Task: estimate the r²SCAN result for tetragonal Fe7 Mn1 Ni5 Pt1 in No. 99 (remark: doubtful: it includes the strain energy of another functional's geometry).
Answer: heat of formation -0.03 eV atom⁻¹

Q: What does GGA-PBEsol give for tetragonal Mo1 S4 Ti1 in No. 115?
A: The heat of formation is -0.64 eV atom⁻¹.